{"formula": "BeCN2", "sg": "Cmc21", "xc": "r2SCAN+rVV10", "ΔEf [eV/atom]": -0.61}
{"formula": "Ba2P7Cl", "sg": "P21/m", "xc": "r2SCAN+rVV10", "ΔEf [eV/atom]": -1.00}
{"formula": "TiZn", "sg": "P4/mmm", "xc": "r²SCAN", "ΔEf [eV/atom]": -0.26}
{"formula": "ErRh3B2", "sg": "P6/mmm", "xc": "r²SCAN", "ΔEf [eV/atom]": -0.79}
{"formula": "KBaSc(BO3)2", "sg": "R3m", "xc": "GGA-PBEsol", "ΔEf [eV/atom]": -2.87}
{"formula": "Cs3LuAs2", "sg": "Ibam", "xc": "r²SCAN", "ΔEf [eV/atom]": -0.86}
{"formula": "NbVO4F2", "sg": "P21", "xc": "r²SCAN", "ΔEf [eV/atom]": -2.77}
{"formula": "ThNBr", "sg": "P4/nmm", "xc": "r2SCAN+D4", "ΔEf [eV/atom]": -2.27}